Simulation summary

Q: What does PBEsol give for Pd2Si (P31m)?
A: The density of states within about 0.4 eV of the Fermi energy is 0.209 states/eV per atom.

Q: What does PBEsol give for a substitutional Pb impurity at the Ag site in Ag2MnSiO4 (P-3m1) (25% Pb-doped, at a (0001) biaxial strain of +3% (ordered structure's axes))?
A: The density of states within about 0.4 eV of the Fermi energy is 0.247 states/eV per atom, the spin polarisation of the electronic states near the Fermi level is -52.59 %, the total spin moment m_s of the cell is 5.469 Bohr magnetons and the largest single-site spin moment (m_max) is 2.628 Bohr magnetons.

Q: What does PBE give for a substitutional C impurity at the N site in Hf3AlN (Cmcm) (1 in every 6 substituted)?
A: The density of states within about 0.4 eV of the Fermi energy is 0.497 states/eV per atom.

Q: What does r²SCAN give for a neutral missing Zr atom in ZrTi2C3 (P-3m1) (24-atom supercell)?
A: The density of states within about 0.4 eV of the Fermi energy is 0.279 states/eV per atom.